Al3InAs4 [P-43m], on the lattice of InGa3As4 | PBE+D3 (remark: without LO-TO splitting) | ω$_{max}$(Γ): 355 1/cm